{"compound": "macedonite (lead(II) titanate)", "system": "arsenic atom occupying an oxygen lattice site, Wyckoff position 1b, coordinated by 1 Ti at an average distance of 1.76 Å, chemical potentials referenced to the elemental phases (Δμ_i = 0)", "method": "rev-vdW-DF2 with HSE06 band edges", "remark": "not checked against measurements", "defect formation enthalpy with the Fermi energy at midgap [eV]": 6.19, "energetically most favorable charge state, Fermi level halfway between VBM and CBM [e]": -1}